Calculated properties

## PtS₃SeTi, isolated sheet
DFT-LDA results
energy of formation: -0.9 eV/atom

## HfO₆PbSr₂ (P4/mmm)
GGA-PBEsol results
energy of formation: -2.5 eV/atom

## In₃NSb₂ (P3m1)
GGA-PBEsol results
energy of formation: 0.3 eV/atom

## Ni₂RuSi₆ (I4/mmm)
SevenNet-l3i5 (machine-learned potential) results
energy of formation: -0.4 eV/atom